DFT results

1. Co2 Cr3 Rh1 S8 (R3̄m): r2SCAN meta-GGA cell volume per atom 17.2 Å3/atom
2. I1 Ir1 Te1 (P3m1): rev-vdW-DF2 cell volume per atom 27.5 Å3/atom
3. F15 Mg2 Mo3 (P2/m): r2SCAN meta-GGA cell volume per atom 16.3 Å3/atom
4. C2 Nb4 Ni1 S4 (P2/m): r2SCAN meta-GGA cell volume per atom 14.7 Å3/atom